compound & space group & system & theory & remark & result \\
\hline
HfO2 & Pca21 & interstitial O next to interstitial O, charge +1, spin 1/2, about C1 symmetry, nucleus: O with 3 Hf at 2.07 to 2.16 Å, 2.63 Å from the atom with the most spin & r2SCAN on HSE06 geometries & this charge is never the stable one; the electron may be partly the host's own; in a test radical the isotropic part was over 25% off the all-electron value & isotropic hyperfine interaction with the oxygen-17 nucleus -5.10 MHz; anisotropic ¹⁷O hyperfine coupling constant b (A∥ = a + 2b) -3.41 MHz \\
α-Al2O3(0001) (hydroxylated, bridging OH: 15.3 nm⁻²) & - & band of the Al-O stretch of OH bonded to two Al (one mode per cell) at the reacting site after the step O-SiMe3* + AlMe3 → O-AlMe2* + SiMe4 (earlier: SiMe3(NMe2) binds at O-H and loses NMe2 as HNMe2), simulation cell of 1.4 nm² & rev-vdW-DF2 & such values missed their lab check in r2SCAN+rVV10; the product may have lower forms; less sure, as it couples to atoms that were held & harmonic frequency ω 663 cm⁻¹ \\